crystal  theory  remark  result
oxygen on a monolayer of Pd on Ru(0001) at +0.8% strain  HSE06 (VASP, free layers: 2, k points: 12, layers: 4)  -  adsorption energy of oxygen on increasing the coverage from 1/2 to 1 ML 1.60 eV
oxygen on Co(0001), after 30 L of O2 at 400 K  kinetic Monte Carlo on r2SCAN (VASP)  -  oxygen coverage 0.34 ML
Ru (10-13) GB with C_i (site 1) + O_i (site 2) + C_i (site 3)  r2SCAN (VASP, on a learned potential's structure, cutoff ev: 450, mesh ang: 32, semicore: True)  -  per-defect segregation energy -0.79 eV; interfacial energy of the grain boundary -0.88 J/m²
oxygen adsorbed on a single atomic layer of platinum on iridium (111) after a dose of 1000 langmuir of O2 at 450 kelvin  r2SCAN (VASP)  -  adsorption energy E_ads of the final O adatoms -0.73 eV; average adsorption energy per O atom -0.66 eV
S-for-Si substitution in layer 4 of a-Ti0.33(Si,Ge)0.67/Si0.5Ge0.5 interface sample 4 (site 1, NN: 1 Ge + 3 Si)  r2SCAN (VASP, unrelaxed, k points: 4)  -  segregation energy ΔE_seg vs. bulk -0.4 eV; electron barrier height shift -0.393 eV
B hopping along Si¹⁺-O-Si⁴⁺ at a Si(110)/SiO2 interface, model A (across 34: Si-O-Si 164°) at +0.7% strain  HSE06 (VASP, on relaxed structures, arrangements: 3, mesh: 4, test path: True)  -  hopping barrier 1.05 eV
O diffusion via O-Si⁴⁺-O around site 40 in model D of amorphous SiO2 (Si-O-Si bond angles of 123° and 128°)  HSE06 (VASP, on a learned potential's structure)  -  formation energy (reference: atom in c-Si) 3.74 eV
GaBr insertion step at the H3C–SiH3 bond  CCSD(T) at the basis limit  -  barrier to insertion 215.45 kJ mol⁻¹; E(products) − E(reactants) 0.19 kJ mol⁻¹
a Σ5(310) grain boundary in Ir with Si in hole 1  HSE06 (our DFT code, on a learned potential's structure, coarse mesh)  -  per-defect segregation energy -1.14 eV
a (10-11) grain boundary in Ru with O in hole 1 and O in hole 2  DFT (r2SCAN)  -  per-defect segregation energy -2.00 eV; interfacial energy of the grain boundary -4.30 J/m²; excess free volume 1.23 Å
oxygen on a +2% strained aluminum (111) surface with a layer of rhodium just beneath the top atomic layer  r2SCAN (VASP, free layers: 4, k points: 24, layers: 7)  -  E_ads(O) at 1/4 ML -4.60 eV; ΔΦ at 1/4 ML 0.11 eV
Σ = 13 (320) copper grain boundary with O in place of the loosely packed Cu atom and a monovacancy in place of the tightly packed one  r2SCAN (CP2K, on a learned potential's structure, mesh ang: 28, transmission mesh ang: 130)  -  grain boundary specific resistivity 0.706 fΩ m²
oxygen adsorbed on a single atomic layer of molybdenum on tungsten (110) after a dose of 30 langmuir of O2 at 200 kelvin  r2SCAN (VASP)  -  adsorption energy E_ads of the final O adatoms -3.81 eV; average adsorption energy per O atom -4.14 eV
formation of ClH2Si–AlH–Cl by insertion of AlH into ClH2Si–Cl  CCSD(T) at the basis limit  -  barrier to insertion 26.65 kJ mol⁻¹; E(products) − E(reactants) -176.60 kJ mol⁻¹
C hopping along Si⁰-Si³⁺-O at a Si(110)/SiO2 interface, model G (entry 17: Si-Si 2.33 Å, Si-O-Si 136°)  HSE06 (VASP, on relaxed structures, arrangements: 3)  -  formation energy (reference: atom in c-Si) 0.66 eV
a-Ti0.62(Si,Ge)0.38/Si0.5Ge0.5 contact sample #3 with Si-site As (plane 1, site #1, neighbors 3 × Ti, 2 × Ge, 1 × Si)  a tunnelling model on HSE06 + SOC  -  log₁₀ of contact resistivity ρ_c in Ω-cm² -8.83
W Σ19(116) GB + B (interstitial, site 2)  DFT (r2SCAN)  -  per-defect segregation energy -3.92 eV; interfacial energy of the grain boundary 0.73 J/m²; excess free volume 0.416 Å; grain boundary specific resistivity 1.215 fΩ m²
Σ9(221) boundary in cobalt with nitrogen segregated to interstitial site 1  r2SCAN (VASP, cutoff ev: 450, mesh ang: 32)  -  per-defect segregation energy -0.67 eV
germanium diffusion via the Si⁰–Si²⁺–O pathway at the -0.1% strained SiO2/Si(110) interface (model D, entry 25, d(Si–Si) = 2.35 Å, ∠Si–O–Si = 134°)  HSE06 (CP2K, on a learned potential's structure, auxiliary basis: admm-tz2p, mesh: 2, spin orbit: False)  -  formation energy (reference: atom in c-Si) 2.27 eV
Ru (11-21) grain boundary with interstitial S at sites 1 and 2 and substitutional S at both the loose and tight sites  HSE06 (our DFT code, on a learned potential's structure, coarse mesh)  -  per-defect segregation energy -2.09 eV
Si migration along the Si⁰-Si³⁺-O path at the Si(110)/SiO2 interface (model A, entry 7, Si-Si bond length 2.34 Å, Si-O-Si bond angle 131°)  r2SCAN (VASP, on a learned potential's structure)  -  reaction energy of the hop 0.260 eV
oxygen on a monolayer of Ru on Os on Pd(111) at +4% strain  r2SCAN (VASP, free layers: 2, k points: 12, layers: 4)  -  E_ads(O) at 1/4 ML -3.37 eV; incremental adsorption energy of O from 1/4 to 1/2 ML coverage -2.47 eV; adsorption energy of oxygen on increasing the coverage from 1/2 to 1 ML -2.21 eV
H hopping along P(for O)-Si⁴⁺-O in amorphous SiO2, model E (around 31: Si-O-Si 120° and 120°)  HSE06 (VASP, on a learned potential's structure, fock grid: Normal)  -  hopping barrier 2.55 eV
sulfur migrating along the Si(0)-Si(III)-O linkage at the interface between (111) silicon and SiO2 (model E, entry 33, 2.43 Å Si-Si bond, 131° Si-O-Si bridge angle)  hybrid DFT (HSE06)  -  formation energy (reference: atom in c-Si) -2.90 eV; reaction energy of the hop 3.87 eV; hopping barrier 4.58 eV
(20-21) grain boundary in ruthenium with sulfur filling interstice 1 and oxygen replacing the host atom at the open site  HSE06 (our DFT code, on a learned potential's structure, coarse mesh)  -  per-defect segregation energy -1.55 eV; interfacial energy of the grain boundary -1.03 J/m²
Σ5(310) Rh GB with B_i at site 1  DFT (r2SCAN)  -  per-defect segregation energy -1.14 eV; interfacial energy of the grain boundary 0.69 J/m²; excess free volume 0.504 Å
a-Ti0.50Si0.50/Si (contact sample 5, dopant: B_Si, plane 3, site 1, NN: 4 Si)  HSE06 + SOC  -  segregation energy ΔE_seg vs. bulk -1.29 eV; electron barrier height shift 0.460 eV
Cs diffusion hop along (NH)_O–Si⁴⁺–O in a-SiO2 model A (around site 116, ∠Si–O–Si = 154° and 141°)  PET-MAD (a learned potential)  -  reaction energy of the hop 1.26 eV
Σ3(111) grain boundary in W with F at interstitial site 1  r2SCAN (CP2K, on a learned potential's structure, f shell: True, mesh ang: 36, transmission mesh ang: 180)  -  grain boundary specific resistivity 1.528 fΩ m²
P dopant occupying void site 2, surrounded by 3 Ti and 5 Si atoms, in the film of amorphous-Ti0.50Si0.50-on-Si contact sample 23  HSE06 (VASP, unrelaxed, k points: 4)  -  segregation energy ΔE_seg vs. bulk 2.29 eV; electron barrier height shift 0.013 eV
oxygen on a monolayer of Al on W(110) at -3.2% strain  the mean of r2SCAN and BEEF-vdW  the structure didn't stay intact  adsorption energy of oxygen on increasing the coverage from 1/2 to 1 ML -4.75 eV; energy of interchanging the first and second layers of the O-covered surface 1.0 eV atom⁻¹
Se hopping along Si⁴⁺-N(for O)-Si⁴⁺ in amorphous SiO2, model A (across 1: Si-O-Si 119°) at -2.1% strain  HSE06 (VASP, on a learned potential's structure)  -  hopping barrier 0.3 eV